According to r2SCAN linear response, Monte Carlo, CuCr3O6 in R3, rhombohedral (transition: Curie) has a Curie temperature by linear response of 497 K.
According to r2SCAN linear response, Monte Carlo, Sr2ReTcO6 in R-3 (transition: Curie) has a Curie temperature by linear response of 960 K.
At the PBE linear response, Monte Carlo level, Y2FeGa6 in Fm-3m, cubic (transition: Curie) shows a Curie temperature by linear response of 173 K.
At the r2SCAN linear response, Monte Carlo level, LiMnNiSi in F-43m, cubic (transition: Curie) shows a Curie temperature by linear response of 1338 K.